Computed values

crystal  symmetry  case  theory  remark  result
monoclinic As2Se3  P21/c  Al incorporated on the As sublattice, occupying the 4e lattice site, which has 3 selenium nearest neighbours at 2.42 Å on average, with atoms exchanged with the pure elemental phases  rev-vdW-DF2 with HSE06 band edges  not checked against measurements  formation energy with Fermi level in mid gap -1.19 eV; most stable charge with Fermi level in mid gap 0.00 e
hydroxylated monoclinic HfO2(-111), with 2.3 terminal OH and 2.3 bridging OH per nm²  -  band of the Hf-O stretch of OH bonded to Hf (mixed with the motion of the slab's own bonds; one mode per cell) at the reacting site before the step O-H* + ZnEt2 → O-ZnEt* + C2H6, 1.3 nm² cell  r2SCAN+rVV10  less sure, as it couples to atoms that were held  share of the named motion in the band 40 %
non-crystalline InGaZnO4 carrying 6.9 OH per nm² of surface  -  surface O atom (bonded to H and Ga, and to Sn of the adsorbate; 1.1 Å below the adsorbate-free surface's top heavy atom) beside intact adsorbed Sn(NMe2)4, surface coverage 0.86 nm⁻²  HSE06 ΔSCF on r2SCAN+rVV10 geometries  its lab check passed, but had no case like this; one small patch, and a learned potential made the glass; the surface is metastable, as it has a lower form; at best metastable, as a reacted form is lower  core-level O 1s binding energy (from the vacuum level of the adsorbate-free surface, calibrated to one measured line) 536.49 eV; core-level O 1s binding-energy shift (relative to the substrate's own line) 1.95 eV
gallium- and phosphorus-doped TiO2 anatase (1 Ga and 1 P in place of titanium in 16 formula units)  -  relaxed to zero stress, lowest-energy configuration sampled, SG P1  r2SCAN+rVV10  not checked against measurements  mean bond length of Ti 1.938 Å; shortest bond of Ti 1.746 Å; effective coordination number of Ti 5.8; largest displacement of Ti from its ideal site 0.18 Å; mean bond length of Ga 1.933 Å; shortest bond of Ga 1.853 Å
hydrogen interstitial defect in amorphous In-Ga-Zn oxide of metal composition In:Ga:Zn = 4:1:1  -  Δμ = 0 relative to ½H2, E_F = CBM, sample 2 with 174 atoms  HISS  a learned potential made the glass; not checked against measurements; includes a lasting rearrangement of the glass  formation energy at the most stable site (charge -1, as a hydroxyl beside two trapped electrons) 0.13 eV
α-TeO2  P41212  Ta incorporated on the Te sublattice  r2SCAN with HSE06 band edges  this method missed its lab check on levels  zero phonon line (hole capture at charge -1) 2.46 eV; relaxation energy (hole capture at charge -1) 0.84 eV; mean phonon energy (hole capture at charge -1) 46 meV; lower bound on the Huang Rhys factor (hole capture at charge -1) 18.2; classical barrier to nonradiative capture (hole capture at charge -1) 0.79 eV; emission width at 300 K (hole capture at charge -1) 0.55 eV
dried a-SiO2 with strained, exposed Si sites and 1.4 free OH/nm²  -  (dimethylamino)trimethylsilane adsorbed, 1.45 nm² surface unit cell  transition-state theory on r2SCAN+rVV10  not checked against measurements; one patch of a glass that a learned potential made; the slab has a lower form  Arrhenius activation energy of molecular desorption (250 °C) 1.70 eV; log10 of the prefactor of molecular desorption in s⁻¹ (250 °C) 19.9; log10 of the rate constant of molecular desorption in s⁻¹ (150 °C) -0.4; log10 of the rate constant of molecular desorption in s⁻¹ (250 °C) 3.5; log10 of the rate constant of molecular desorption in s⁻¹ (350 °C) 6.1; log10 of the rate constant of molecular desorption in s⁻¹ (450 °C) 8.0
C diffusion in fcc Rh along the Σ3 (111) symmetric tilt grain boundary with tilt axis [1-10]  -  -  DFT (r2SCAN)  this method missed its lab check  activation energy including any defect formation (along [1-10]) 1.38 eV; activation energy including any defect formation (along [11-2]) 1.38 eV; activation energy in the easiest direction minus the bulk's -0.23 eV; activation energy in the easiest direction minus the bulk's, plus the segregation energy -0.23 eV
wet-etch reaction in which HF in water breaks the Si-Si bond of silicon modeled as a Si(SiH3)(OH)2-SiH3 cluster  -  with 3 extra explicit water molecules and 1 M etchant, via an associative route  ωB97M-V/SMD//B3LYP-D4  this method missed its lab check; the change with temperature is unreliable  Gibbs energy barrier at 80 °C (largest rise from the reactants or any minimum reached first) 81.2 kJ/mol; log10 of the Eyring rate per bond in s⁻¹ (80 °C, 1 mol/L of etchant) 0.9
metathesis reaction GeCl4 + SiH2Cl2 → GeHCl3 + SiHCl3 in the gas phase  -  -  PBE0-D3(BJ)//ωB97X-D3(BJ)  not checked against measurements  activation enthalpy at 298 K (from separated reactants, singlet path) 148.8 kJ/mol
GaN(0001) with H2O on one quarter of the topmost Ga atoms and OH on all the others  -  band of the O-H stretch of weakly hydrogen-bonded OH bonded to Ga (5 modes per cell), 1.0 nm² supercell  rev-vdW-DF2  the slab has an unscreened polarization field  harmonic wavenumber (intensity-weighted mean) 3524 cm-1
sapphire (Al2O3)  -  P incorporated on the Al sublattice, q = +2  DFT (r2SCAN)  -  Bader charge of O (mean over 3 atoms 1.7 Å from the defect's centre) -1.60 e; Bader charge of O (mean over 3 atoms 1.8 Å from the defect's centre) -1.60 e; Bader charge of Al (one atom 2.7 Å from the defect's centre) 2.51 e; Bader charge of Al (mean over 3 atoms 2.8 Å from the defect's centre) 2.51 e; Bader charge of O (mean over 3 atoms 3.2 Å from the defect's centre) -1.67 e; Bader charge of Al (mean over 3 atoms 3.3 Å from the defect's centre) 2.51 e